| compound | symmetry | functional | remark | result |
|---|---|---|---|---|
| GaBiS2 | R-3m | MACE-MPA-0 (machine-learned potential) | - | elastic constant C44 30.23 GPa; Poisson's ratio (Hill average) 0.306; longitudinal speed of sound in a polycrystal 3.464 km/s; transverse speed of sound in a polycrystal 1.830 km/s; elastic Debye temperature 208.2 K |
| niobium gallium carbide (Nb2GaC) | R-3m | SevenNet-0 (machine-learned potential) | - | elastic constant C44 50.83 GPa; Poisson's ratio (Hill average) 0.363; longitudinal speed of sound in a polycrystal 5.435 km/s; transverse speed of sound in a polycrystal 2.523 km/s; elastic Debye temperature 344.3 K |
| Ba3Mg3In2Ga | P-62m | PBEsol | - | elastic constant C44 21.49 GPa; Poisson's ratio (Hill average) 0.278; longitudinal speed of sound in a polycrystal 3.225 km/s; transverse speed of sound in a polycrystal 1.787 km/s; elastic Debye temperature 188.5 K |
| LuWN3 | R3c | PET-OMat-S (machine-learned potential) | - | elastic constant C44 33.51 GPa; Poisson's ratio (Hill average) 0.376; longitudinal speed of sound in a polycrystal 4.654 km/s; transverse speed of sound in a polycrystal 2.075 km/s; elastic Debye temperature 302.7 K |
| AgTmSe2 | R-3m | SevenNet-l3i5 (machine-learned potential) | doubtful: it relaxed to a cell whose proportions differ from the given one's by over 8% | elastic constant C44 7.47 GPa; Poisson's ratio (Hill average) 0.380; longitudinal speed of sound in a polycrystal 3.201 km/s; transverse speed of sound in a polycrystal 1.408 km/s; elastic Debye temperature 164.1 K |
| ScYAl2O6 | P-3m1 | SevenNet-l3i5+D3(BJ) (machine-learned potential) | - | elastic constant C44 130.3 GPa; Poisson's ratio (Hill average) 0.299; longitudinal speed of sound in a polycrystal 8.417 km/s; transverse speed of sound in a polycrystal 4.509 km/s; elastic Debye temperature 672.0 K |
| ZrNiGa | P63/mmc | PET-OMat-S (machine-learned potential) | - | elastic constant C44 49.94 GPa; Poisson's ratio (Hill average) 0.347; longitudinal speed of sound in a polycrystal 4.904 km/s; transverse speed of sound in a polycrystal 2.371 km/s; elastic Debye temperature 314.6 K |
| Cu3InSnBi | R3 | PET-OMAD-S (machine-learned potential) | - | elastic constant C44 1.02 GPa; Poisson's ratio (Hill average) 0.482 |